Simulation summary

When bromine incorporated on the oxygen sublattice (BrO) in ZnO (direction-averaged, q = +1, n_def = 1e20 cm⁻³, carrier-phonon scattering not included) is calculated with PBEsol (partly with r2SCAN force constants) + T-matrix and Boltzmann transport (remark: the same calculation in r2SCAN missed its lab check on dopants that give free carriers), the lattice thermal conductivity κL at 300 K in the mass-only approximation for defect scattering is 40.0 W m-1 K-1.
We ran rev-vdW-DF2 on the band of the antisymmetric Si-O stretch of O bonded to two Si (one mode per cell) at the reacting site before the step O-SiMe3* + AlMe2(OiPr) → O-AlMe(OiPr)* + SiMe4 (earlier: SiMe3(NMe2) binds at O-H and loses NMe2 as HNMe2) on OH-terminated α-cristobalite SiO₂(101) with 4.9 single Si-OH groups per nm² (lateral cell size 1.6 nm²) and found that its mean bond length ⟨r⟩ of the stretching bonds is 1.640 angstrom.